DFT results

* SrMgO2 in Pnma: r²SCAN shear modulus 47 GPa, Young's modulus 113 GPa
* GaGe2As in Pmn2_1: r²SCAN shear modulus 50 GPa, Young's modulus 122 GPa
* AgPb2Nb3O10 in Imm2: r²SCAN net magnetic moment 0.00 μB per atom
* Rb3Sc8S12 in P-3m1: r²SCAN net magnetic moment 0.00 μB per atom
* ZrNb2O7 in C2/c: r²SCAN formation energy -3.13 eV per atom
* RbGaGe4Se10 in I-4: r2SCAN+rVV10 calculated band gap 2.08 eV
* AlGeSe in R-3m: HSE06+D3 calculated band gap 1.06 eV
* Na2PtCuAl4Ge2 in I4/mmm: GGA-PBEsol net magnetic moment 0.00 μB per atom
* pyrochlore Lu2V2O7: HSE06 calculated least direct gap 2.41 eV, density 7.74 g/cm³, energy above competing phases 41 meV/atom
* Dy5Tc(BO3)6 in P-1: r²SCAN density 6.13 g/cm³
* ZnZrSn5O13 in C2/m, (601) face: r²SCAN surface energy 1.37 J/m²
* Os2TaAl in Fm-3m: r²SCAN bulk modulus 291 GPa